Simulation summary

crystal  space group  system  theory  result
NiAuSn4  P4/mmm, tetragonal  -  r2SCAN  bulk modulus 83 GPa
indium bismuthide(11-20) surface  P6_3mc, hexagonal  film thickness 9.5 Å  HSE06  electron affinity 3.80 eV